Calculated properties

## amorphous Si3N4 with 4.3×10¹⁴ cm⁻² NH2 and 4.3×10¹⁴ cm⁻² NH, reaction N-H* + SiH3(nBu) → N-SiH2(nBu)* + H2 (SiH3(nBu) = butylsilane), surface cell area 1.16 nm²
ωB97M-V//r2SCAN+rVV10 results
remark: r2SCAN+rVV10 missed its lab check on barriers; its edge-sharing tetrahedra may be unusually reactive; one patch of a glass that a learned potential made; the slab has a lower form
activation barrier (from the adsorbed state): 1.72 eV
transition-state energy (relative to the separated reactants): 0.95 eV

## H-terminated Si0.5Ge0.5(100)-(2×1) with one H per dimer atom, etch step (*Ge)2(*GeH)SiF + HF(g) → (*Ge)(*GeH)SiF2 + *GeH (HF breaking the Si-Ge back bond), Si site with initial bond lengths Si-F 1.61 Å and Si-Ge 2.38, 2.39, 2.45 Å, breaking the 2.39 Å bond, 1.22 nm² cell
HSE06-D3(BJ)//r2SCAN+rVV10 with a ωB97M-V cluster correction results
remark: r2SCAN+rVV10 missed its lab check on barriers; one random arrangement of the alloy
activation barrier (from the adsorbed state): 1.66 eV
transition-state energy (relative to the separated reactants): 1.32 eV
reverse barrier: 2.12 eV

## Ge(111), with one Cl on each top Ge atom, etch step Cl2(g) → Cl (near the surface, with no covalent bond to it) + Cl (on its neighbour Ge), with the surface's Ge-Ge parted (the first reaction of Cl2 near the Ge-Ge back bond of (*Ge)3GeCl), 1.25 nm² cell
HSE06-D3(BJ)//r2SCAN+rVV10 results
remark: r2SCAN+rVV10 missed its lab check on barriers; another bond may react more easily; its electronic state is in doubt
activation barrier (from the adsorbed state): 1.97 eV
transition-state energy (relative to the separated reactants): 1.79 eV
reverse barrier: 0.20 eV
overall barrier (largest rise from any state to a later one): 1.97 eV

## α-quartz SiO2(10-10) with 7.6 vicinal silanols per nm², etch step (*O)3SiF + HF(g) + H2O(g) → (*O)2SiF2 + *OH + H2O(g) (HF breaking the Si-O back bond, with H2O as the proton's relay), 1.31 nm² cell
RPBE//r2SCAN+rVV10 results
remark: r2SCAN+rVV10 missed its lab check on barriers; a higher saddle may lie on the way; a lower path may exist; the reference surface relaxed to a lower form
activation barrier (from the adsorbed state): 2.45 eV
transition-state energy (relative to the separated reactants): 1.65 eV
reverse barrier (from the adsorbed products): 0.97 eV

## amorphous Al2O3 surface with an OH density of 7.2 nm⁻², reaction B2H6 → B2H6* (in which its B-H bond parts), surface cell area 1.11 nm²
HSE06-D3(BJ)//r2SCAN+rVV10 results
remark: r2SCAN+rVV10 missed its lab check on barriers; includes a surface proton's move; one patch of a glass that a learned potential made; the slab has a lower form
activation barrier (from the adsorbed state): 0.47 eV

## hydroxylated wurtzite ZnO(0001) (5.6 bridging OH nm⁻²), reaction O-H* + Zr(NMe2)4 → O-Zr(NMe2)3* + HNMe2 (first ligand exchange), 1.08 nm² supercell
rev-vdW-DF2//r2SCAN+rVV10 results
remark: r2SCAN+rVV10 missed its lab check on barriers; other bonds change too; the polar slab has an unscreened field
activation barrier (from the start of the path): 0.15 eV
transition-state energy (relative to the separated reactants): -2.30 eV
reverse barrier (from the adsorbed products): 0.74 eV
overall barrier (largest rise from any state to a later one, desorption included): 0.35 eV

## clean GaN(0001) with a 2×2 Ga-adatom reconstruction, reaction N2H4(g) → N2H3* + H* (dissociative adsorption; N2H3 goes to the Ga rest atom and H to the Ga adatom) at an adatom and the nearest rest atom (bare Ga and bare Ga), 1.05 nm² supercell
HSE06-D3(BJ)//r2SCAN+rVV10 results
remark: r2SCAN+rVV10 missed its lab check on barriers
activation barrier (from the adsorbed state): 1.22 eV
transition-state energy (relative to the separated reactants): -0.68 eV
reverse barrier: 0.67 eV

## disordered RuO2/Ru(0001) with 3.8 OH nm⁻², a stand-in for ruthenium's native oxide, reaction O-H* + MoF6 → O-MoF5* + HF, surface cell area 1.57 nm²
optB88-vdW//r2SCAN+rVV10 results
remark: r2SCAN+rVV10 missed its lab check on barriers; a higher saddle may lie on the way; a structure isn't fully relaxed; its electronic state is in doubt; one patch of a glass that a learned potential made; the reference surface relaxed to a lower form
activation barrier (from the adsorbed state): 0.42 eV
transition-state energy (relative to the separated reactants): -0.93 eV

## chlorine-terminated Si(001)-2×1 surface, in-plane strain +1.5% (positive = tensile), reaction C (second layer) + Si (top layer) → C (top layer) + Si (second layer) (direct exchange between the top two layers; the two bonded atoms swap places directly, with no adatom or vacancy to help), 2.44 nm² supercell
r2SCAN+rVV10 results
remark: not checked against measurements
activation barrier: 2.74 eV
reverse barrier (from an intermediate): 1.57 eV

## bare Ru(0001) surface, reaction OctPO3H2 → C8H18O3P* + H* (by O-H scission; OctPO3H2 = octylphosphonic acid), surface cell area 1.57 nm²
r2SCAN+rVV10 results
remark: this method missed its lab check on barriers; crowded by its periodic images
activation barrier (from the adsorbed state): 0.29 eV
transition-state energy (relative to the separated reactants): -2.04 eV

## TiN(111) capped by 1 ML O in the next-layer N positions, with one in three O bearing H, reaction O-H* + RuCpEt(CO)2 → O-RuEt(CO)2* + CpH (RuCpEt(CO)2 = dicarbonyl(cyclopentadienyl)(ethyl)ruthenium), surface cell area 0.93 nm²
rev-vdW-DF2//r2SCAN+rVV10 results
remark: r2SCAN+rVV10 missed its lab check on barriers; from a constrained structure, not a true saddle
activation barrier (from the adsorbed state): 1.58 eV
transition-state energy (relative to the separated reactants): 0.77 eV

## fluorinated β-Ga2O3(010), with 11.6 F per nm², ligand transfer F* + HI → I* + HF, which hands I to a top Ga atom (originally bonded to 3 F and 2 O), 1.37 nm² cell
ωB97M-V//r2SCAN+rVV10 results
remark: r2SCAN+rVV10 missed its lab check on barriers; a higher saddle may lie on the way; the saddle covers only a later part of the step; the saddle may be that of another motion; the surface is metastable, as it has a lower form
activation barrier (from the start of the path): 0.06 eV
transition-state energy (relative to the separated reactants): -0.71 eV

## AlN(10-10) with Al-NH2 and N-H surface groups, one on each top Al and N atom, reaction N-H* + Hf(NEtMe)4 → N-Hf(NEtMe)3* + HNEtMe (first ligand exchange), 0.93 nm² supercell
rev-vdW-DF2//r2SCAN+rVV10 results
remark: r2SCAN+rVV10 missed its lab check on barriers; crowded by its periodic images
activation barrier (from the adsorbed state): 0.80 eV
transition-state energy (relative to the separated reactants): -0.17 eV
reverse barrier (from the adsorbed products): 0.39 eV
overall barrier (largest rise from any state to a later one, desorption included): 0.80 eV

## bare Mo(110) surface, reaction [C4H9O3P]H* + MoO2Cl2 → [C4H9O3P]MoO2Cl* + HCl at a full inhibitor layer of butylphosphonic acid (bound by BuPO3H2 → PC4H10O3* + ½ H2; 5.9 per nm²), less one molecule per cell,, surface cell area 1.54 nm²
rev-vdW-DF2//r2SCAN+rVV10 results
remark: not checked against measurements; from a constrained structure, not a true saddle; the adsorbed precursor is ionized, so this holds only at about one per cell; the reference layer relaxed to a lower form
activation barrier (from the adsorbed state): 2.40 eV

## Si(111) with a single hydrogen atom chemisorbed on each first-layer silicon atom, etch step (*Si)GeHCl2 + HF(g) → *SiH + GeHCl2F(g) (HF breaking the last Ge-Si back bond), cell area 1.15 nm²
RPBE//r2SCAN+rVV10 results
remark: r2SCAN+rVV10 missed its lab check on barriers
activation barrier (from the adsorbed state): 2.03 eV
transition-state energy (relative to the separated reactants): 1.95 eV
reverse barrier (from the adsorbed products): 2.17 eV

## bare tetragonal W2N(001), of the β-Mo2N type, reaction SiMe3(NMe2) → C5H14NSi* + H* (by C-H scission, on the surface's metal atoms; SiMe3(NMe2) = (dimethylamino)trimethylsilane), surface cell area 1.46 nm²
r2SCAN+rVV10 results
remark: this method missed its lab check on barriers; a structure isn't fully relaxed; the slab has a lower form
activation barrier (from the adsorbed state): 0.46 eV
transition-state energy (relative to the separated reactants): -1.30 eV